Simulation summary

1. amorphous HfO2 surface with an OH density of 6.7 nm⁻², reaction CHO2* + H2O → HCOOH + OH* at a full inhibitor layer of HCOOH (bound by HCOOH + OH* → CHO2* + H2O; 6.7 per nm²), supercell area of 1.19 nm²: ωB97M-V//r2SCAN+rVV10 (remark: r2SCAN+rVV10 missed its lab check on layers' densities and losses; one patch of a glass that a learned potential made) reaction energy (from the separated reactants to the adsorbed products) -0.25 eV, reaction energy (from the separated reactants to the separated products) 0.64 eV, desorption energy of the gaseous product 0.89 eV